Compound, Case, Theory, Remark, Harmonic vibrational frequency of the guest's highest mode with the glass atoms frozen [cm^-1], 2nd highest harmonic frequency of the guest (host atoms fixed) [cm^-1]
non-crystalline Y2Si2O7, "one Ne atom, at one cell's bottleneck, in a ring of 3 Y, 1 Si and 4 O atoms, centred 1.74 Å from the nearest atom of the undisturbed glass, closest contact Ne to O 2.27 Å, at the transition state", r2SCAN+rVV10, a learned potential made the glass; bonds of the glass change, 390, 230